Crystal & Symmetry & Case & Functional & Result \\
\hline
orthorhombic AlNbO4 & Cmmm & uniaxial ε_[001] = +3%, ε⊥ = 0 & HSE06@PBE & computed Eg (direct) 3.590 eV \\
monoclinic SnGeTe2 & P2/m & chemically ordered, P2/m & SevenNet-l3i5 (machine-learned potential) & E_form -0.18 eV/atom \\